Calculated properties

According to r2SCAN meta-GGA, a neutral Mo vacancy (site 2 of 2) in Mo2Ir3Rh3 (P-6m2) (24-atom cell) has a mean radial shift ⟨Δr⟩ of the defect's first neighbours (negative if inward) of -0.002 Å and a largest displacement of a host atom of 0.043 Å.
According to HSE06 hybrid DFT, Ni8PtSi3 (P1) (far configuration) has a DOS within ~0.4 eV of EF of 0.362 states/eV per atom.
At the r2SCAN+D3(BJ) level, AgCuAl (I4mm) (remark: doubtful: it includes the strain energy of another functional's geometry) shows an E_f of -0.09 eV/atom.
At the MS-PBEl level, SrRu2GeAs (I4mm) (remark: doubtful: it includes the strain energy of another functional's geometry) shows an E_f of -0.60 eV/atom.
At the HSE06 hybrid DFT level, the (010) surface of SrAuP (Cmc21) (11.5 Å film) shows a calculated Eg of 0.59 eV.
At the r2SCAN meta-GGA level, the Ag3Cu7 (110) surface (P4/mmm) (4.0 Å thin film) shows a mean distance to the closest neighbouring atom of 2.512 Å, a film thickness (nucleus to nucleus) of 2.652 Å and a smallest interatomic separation of 2.445 Å.
At the r2SCAN meta-GGA level, a Cs-for-Rb substitution in Rb2VCl4Br2 (I4/mmm) (on 1 of 8 sublattice sites) (remark: doubtful: the cells may be in different spin or electronic states, so their differences needn't come from the stated change) shows a unit-cell parameter a of 7.184 Å, a lattice constant c of 10.30 Å, an average bond length at the dopant site (12 nearest neighbors) of 3.652 Å and a volume change per atom of 2.016 %.
At the GGA-PBEsol level, Ti3ZnAl (Cmcm) shows a DOS within ~0.2 eV of EF of 0.943 states/eV per atom, a GH of 53.68 GPa, a polycrystalline Young's modulus (Hill) of 139.8 GPa, a Poisson's ratio (Hill) of 0.302, a polycrystalline longitudinal sound velocity of 6.140 km/s and a transverse sound velocity vt of the polycrystalline aggregate of 3.269 km/s.
According to HSE06 hybrid DFT, rock-salt TiN has a DOS within ~0.4 eV of EF of 0.308 states/eV per atom.
According to GGA-PBEsol, an Ag-for-Pt substitution (site 1 of 4) in La3YPt8 (Cm) (on 1 of 24 sublattice sites) has a substitution energy of 1.42 eV.
According to MACE-MPA-0+D3(BJ) (machine-learned potential), Li2SnS2O (P1) has an E_f of -1.30 eV/atom.
At the HSE06 hybrid DFT level, a (001) film of Ag2Cu3Al (about 13 Å thick, orientation given in the ordered crystal's axes, with cobalt in place of the outermost silver) shows a DOS within ~0.2 eV of EF of 0.268 states/eV per atom, a spin polarization near the Fermi level of -6.60 % and a largest atomic spin magnetic moment of 1.963 μB.
According to rVV10, a sheet of MnSeF (P3m1) (N = 4 layers) has a magnetization M of 1.33 μB per atom.
At the HSE06 hybrid DFT level, the LaSc2Al2 (100) surface (P4/mbm) (12.8 Å thin film) shows a DOS within ~0.2 eV of EF of 0.700 states/eV per atom.
At the HSE06 hybrid DFT level, Ba2SrLaRuZnO8 (Amm2) (remark: doubtful: the cell and its end members may not have kept one structure) shows a formation energy referenced to the Amm2 phases of Sr3LaRuZnO8 and Ba3LaRuZnO8 of 16.00 meV/atom.
At the HISS level, neutral antisite Ag on the Ni sublattice (site 3 of 4) in Ni4AuAgIn6 (P2/m) (cell size N_atoms = 36) shows a DOS within ~0.4 eV of EF of 0.309 states/eV per atom.
According to r2SCAN meta-GGA, the (11-20) surface of V4Cr2Mn3 (P-3m1) (8.0 Å film) has a surface formation energy of 3.35 J m⁻².
According to HSE06 hybrid DFT, a Na-for-Ge substitution in argutite (GeO2) (on 1 of 16 sublattice sites) has a substitution energy of 9.07 eV.
According to MACE-MPA-0+D3(BJ) (machine-learned potential), Al2GeO5 (Cmcm) has a volume of 10.0 Å^3/atom.
According to MACE-MPA-0 (machine-learned potential), a sheet of ZrReSe4 (C2/m) (number of layers: 1) (remark: doubtful: it includes the strain energy of another functional's geometry) has an E_f of -0.72 eV/atom.
According to GGA-PBEsol, the Sr2NiCuP2 (11-20) surface (P-6m2) (9.9 Å thin film) has a DOS within ~0.2 eV of EF of 0.500 states/eV per atom.
At the MS-B86bl level, the (110) surface of BaScAgS2Se (Cmcm) (11.5 Å film) shows an electron affinity of 2.61 eV.
According to r2SCAN+D3(BJ), the (110) surface of InGaAlP3 (Cmc21) (11.6 Å film) has an E_vac − E_VBM of 5.64 eV.
According to optB88-vdW, ordered LaTe0.5Se0.25S0.25 (P2/m) (remark: doubtful: the average over energy may be far from the value at the Fermi level itself, and can even change the other way) has a DOS within ~0.4 eV of EF of 0.453 states/eV per atom.
At the optB86b-vdW level, the (110) surface of AgAt (F-43m) (14.1 Å film) (remark: doubtful: the cells may differ in a second way, such as a distortion that only some of them made, so their differences needn't come from the stated change) shows an E_vac − E_VBM of 5.62 eV.
According to r2SCAN meta-GGA, Cd substituting for In (11-fold site) in Pt2In3 (P-3m1) (1 in 18) has a substitution energy of 0.22 eV.
At the MS1 level, ordered Ba0.5Sr0.5TiO3 (Imm2) (remark: doubtful) shows a formation energy referenced to the Amm2 phases of BaTiO3 and SrTiO3 of 6.179 meV/atom.
At the HSE03 level, the ordered AlP0.4Sb0.6 (11-20) surface (R3m) (8.3 Å thin film) shows an E_vac − E_VBM of 5.40 eV.
At the HSE06 hybrid DFT level, a neutral C vacancy in Zr5TaC2N4 (P-6m2) (48-atom cell) shows a DOS within ~0.4 eV of EF of 0.211 states/eV per atom.
At the GGA-PBEsol level, AgZn2InS4 (I-42m) shows a calculated widest band gap in the vicinity of the Fermi level of 0.978 eV and a calculated highest occupied to lowest unoccupied eigenvalue gap of 0.978 eV. Measurements on Ag0.5In0.5ZnS2 (alloy) find an optical gap of 1.95 eV (solid solution of ZnS and AgInS2).
According to r2SCAN meta-GGA, a S-for-P substitution (site 3 of 3) in In7P6As (Imm2) (on 1 of 12 sublattice sites) has a unit-cell parameter a of 4.222 Å, a unit cell dimension b of 29.45 Å, a lattice constant c of 5.955 Å, an average bond length at the dopant site (4 nearest neighbors) of 2.648 Å and a volume change per atom of 1.198 %.
According to GW (G₀W₀@r2SCAN), alpha-quartz SiO2 (P3221) has a calculated widest band gap in the vicinity of the Fermi level of 9.155 eV and a calculated highest occupied to lowest unoccupied eigenvalue gap of 9.155 eV. As measured, it has a band gap of 9.0 eV (quartz, approximate).